| Crystal | Symmetry | Method | Result |
|---|---|---|---|
| orthorhombic Na3La2(BO3)3 | Amm2, orthorhombic | DFT (r2SCAN) | mean electron mass 0.61 m_e |
| monoclinic Pd8Al2S | C2/m, monoclinic | DFT (r2SCAN) | elastic constant (C44) 38.8 GPa; elastic constant (C55) 37.2 GPa; elastic constant (C66) 49.0 GPa; elastic constant (C15) -18.9 GPa; elastic constant (C25) 18.9 GPa; elastic constant (C35) -1.8 GPa |